Simulation summary

formula & symmetry & system & method & remark & result \\
\hline
diffusion of the pair of substitutional Zn and a vacancy on Ru sites in bulk CsCl-type RuAl & - & - & DFT-PBEsol & not checked against measurements & migration activation energy 2.43 eV \\
IrAl & #221 & vacancy-assisted ruthenium migration, substitutional on the Ir site, paired with V_Ir & DFT-r2SCAN & not checked against measurements; the ideal crystal is unstable in this method; an upper bound; activation energies built on it missed their lab check & Em (3D) 5.30 eV; highest transition-state energy among the impurity hops, referenced to the ground-state impurity–vacancy complex 5.29 eV \\
Mo3Si & #223 & antimony interstitial migration & DFT-r2SCAN & not checked against measurements & Em (3D) 3.15 eV; highest saddle-point energy along the Sb diffusion path relative to bulk Sb 10.98 eV; true interstitial energy above the ground-state configuration on a host lattice site 2.03 eV; Em for the direct interstitial mechanism, solute never residing on a host site 1.12 eV \\
ZrC & #225 & vacancy-assisted osmium migration, substitutional on the Zr site, paired with V_Zr & optB86b-vdW on r2SCAN geometries & not checked against measurements; a lower path may be missing; activation energies built on it missed their lab check & Em (3D) 5.36 eV; highest transition-state energy among the impurity hops, referenced to the ground-state impurity–vacancy complex 4.81 eV \\
NbN & #187 & vacancy-assisted silver migration, substitutional on the Nb site, paired with V_Nb & PBEsol on r2SCAN geometries & not checked against measurements; activation energies built on it missed their lab check & Em in the (001) plane 2.55 eV; upper bound on the barrier to 3D long-range migration, Em 3.73 eV; highest transition-state energy among the impurity hops, referenced to the ground-state impurity–vacancy complex 1.49 eV \\
Ta4N3 & #139 & nickel interstitial migration, vacancy-ordered rock-salt structure & PBEsol on r2SCAN geometries & not checked against measurements; a lower path may be missing & Em in the (001) plane 4.37 eV; upper bound on the barrier to 3D long-range migration, Em 4.55 eV; highest saddle-point energy along the Ni diffusion path relative to bulk Ni 6.57 eV \\
sinoite (Si2N2O) & - & copper interstitial migration, path: the lowest for long-range travel along one line, charge 0 & DFT-HSE06 & not checked against measurements & migration barrier Em 0.28 eV; migration volume (positive if pressure raises the barrier) 1.1 Å3 \\
diffusion of the interstitial H along the coincidence interface of Pnma NiSi(010) with two sheets of graphene & - & 4:21 interface supercell, layers twisted by 12.6°, graphene lattice strained 2.4% and 1% & r2SCAN+rVV10 & the same calculation in r2SCAN missed its lab check; an idealized interface & migration barrier Em, [100] direction 0.79 eV; migration barrier Em, [00-1] direction 0.79 eV; lowest-direction migration energy relative to bulk 0.51 eV; migration barrier in the easiest direction minus the bulk's, plus the segregation energy -1.08 eV \\
Nb2N & #162 & manganese interstitial migration & optB86b-vdW on r2SCAN geometries & not checked against measurements & Em in the (001) plane 0.72 eV; upper bound on the barrier to 3D long-range migration, Em 1.27 eV; highest saddle-point energy along the Mn diffusion path relative to bulk Mn 5.06 eV; true interstitial energy above the ground-state configuration on a host lattice site 0.10 eV; Em for the direct interstitial mechanism, solute never residing on a host site 0.62 eV \\
fluorite CaF2 & - & calcium-vacancy-assisted migration of calcium-site magnesium, path: the lowest for long-range travel, charge -2 & DD-r2SCAN & not checked against measurements & migration barrier Em 1.79 eV; migration volume (positive if pressure raises the barrier) 11.8 Å3; biaxial strain sensitivity of the activation energy for migration, (001) plane, tension positive, signed minimum over orientations -181 meV/%; rate of change of the diffusion barrier with equibiaxial tensile strain in the (001) plane, highest value over orientations 0 meV/%; minimum strain derivative of the migration barrier over orientations, uniaxial stress along [110] (tensile strain positive) -85 meV/%; highest change in migration barrier per unit tensile strain over all orientations, uniaxial stress along [110] 85 meV/% \\
cubic BAs & F-43m & N migration by the interstitial mechanism, path: the lowest for long-range travel, charge +1 & DFT-HSE06 & not checked against measurements & migration barrier Em 1.76 eV; migration volume (positive if pressure raises the barrier) -1.6 Å3; biaxial strain sensitivity of the activation energy for migration, (001) plane, tension positive, signed minimum over orientations -59 meV/%; rate of change of the diffusion barrier with equibiaxial tensile strain in the (001) plane, highest value over orientations 123 meV/%; minimum strain derivative of the migration barrier over orientations, uniaxial stress along [110] (tensile strain positive) -85 meV/%; highest change in migration barrier per unit tensile strain over all orientations, uniaxial stress along [110] 72 meV/% \\
HfN & #225 & vacancy-assisted scandium migration, substitutional on the Hf site, paired with V_Hf & RPBE on r2SCAN geometries & not checked against measurements; activation energies built on it missed their lab check & Em (3D) 4.37 eV; highest transition-state energy among the impurity hops, referenced to the ground-state impurity–vacancy complex 3.66 eV \\
TaSi2 & #180 & vacancy-assisted lanthanum migration, substitutional on the Si site, paired with V_Si & DFT-r2SCAN & not checked against measurements; activation energies built on it missed their lab check & activation energy for migration in the [001] direction 2.98 eV; upper bound on the barrier to 3D long-range migration, Em 3.50 eV; highest transition-state energy among the impurity hops, referenced to the ground-state impurity–vacancy complex 2.98 eV \\
AuAl2 & #225 & vacancy-assisted magnesium migration, substitutional on the Al site, paired with V_Al & optB86b-vdW on r2SCAN geometries & not checked against measurements; activation energies built on it missed their lab check & Em (3D) 0.98 eV; highest transition-state energy among the impurity hops, referenced to the ground-state impurity–vacancy complex 0.64 eV \\
ZrB2 & #191 & vacancy-assisted chromium migration, substitutional on the Zr site, paired with V_Zr & PBEsol on r2SCAN geometries & not checked against measurements; activation energies built on it missed their lab check & Em in the (001) plane 5.43 eV; upper bound on the barrier to 3D long-range migration, Em 8.30 eV; highest transition-state energy among the impurity hops, referenced to the ground-state impurity–vacancy complex 3.90 eV \\
diffusion of the interstitial C along the coincidence interface of tetragonal MoSi2(110) with N-terminated WC-type TaN(0001) & - & 4:9 surface unit cells, twist angle 0.1°, in-plane strain in TaN of 2.8% and 2.5% & DFT-PBEsol & the same calculation in r2SCAN missed its lab check; an idealized interface; metastable, as the host can rebuild around the defect; some host atoms leave their sites in the lowest form & migration barrier Em, [-111] direction 1.59 eV; migration energy in the plane, orthogonal to [-111] 1.59 eV; lowest-direction migration energy relative to bulk 1.18 eV; migration barrier in the easiest direction minus the bulk's, plus the segregation energy -2.00 eV \\